Calculated properties

r²SCAN predicts that Ir1 Ni1 Sc1 Zr1 (F-43m, cubic) has a cell volume per atom of 17 Å³ per atom.